Simulation summary

According to optB88-vdW//rev-vdW-DF2, the reaction Rh(hfac)(CO)2(g) + 9/2 HCHO(g) → Rh(s) + 3/2 C2H2(g) + 17/2 CO(g) + 1/2 H2(g) + 6 HF(g) (hfac: hexafluoroacetylacetonate) (remark: this method missed its lab check, putting depositions too far uphill) has a reaction energy (electronic) of 5.25 eV, a Gibbs reaction energy at 200 °C, all gases at 1 bar each of -3.34 eV, a Gibbs reaction energy at 300 °C, all gases at 1 bar each of -4.98 eV and a Gibbs reaction energy at 400 °C, all gases at 1 bar each of -6.62 eV.

At the rev-vdW-DF2 level, the formation of solid ruthenium from RuO4(g) and 4 CO(g) with release of 4 CO2(g) (remark: this method missed its lab check, putting depositions too far uphill) shows a reaction energy (electronic) of -9.48 eV, a Gibbs reaction energy at 200 °C, all gases at 1 bar each of -8.21 eV, a Gibbs reaction energy at 300 °C, all gases at 1 bar each of -8.00 eV and a Gibbs reaction energy at 400 °C, all gases at 1 bar each of -7.79 eV.

At the rev-vdW-DF2 level, the reaction Mo(C6H6)2(g) + 3 (CH3)2NNH2(g) → Mo(s) + 3 CH3NCH2(g) + 9/2 C2H4(g) + 3 HCN(g) (remark: this method missed its lab check, putting depositions too far uphill) shows a reaction energy (electronic) of 5.15 eV, a Gibbs reaction energy at 200 °C, all gases at 1 bar each of -1.13 eV, a Gibbs reaction energy at 300 °C, all gases at 1 bar each of -2.29 eV and a Gibbs reaction energy at 400 °C, all gases at 1 bar each of -3.44 eV.

According to rev-vdW-DF2, the reaction Ir(CH2CHCH2)3(g) + 3/2 chd(g) → Ir(s) + 3/2 C6H6(g) + 3 CH3CHCH2(g) (chd: 1,3-cyclohexadiene) (remark: this method missed its lab check, putting depositions too far uphill) has a reaction energy (electronic) of -2.55 eV, a Gibbs reaction energy at 200 °C, all gases at 1 bar each of -4.34 eV, a Gibbs reaction energy at 300 °C, all gases at 1 bar each of -4.69 eV and a Gibbs reaction energy at 400 °C, all gases at 1 bar each of -5.04 eV.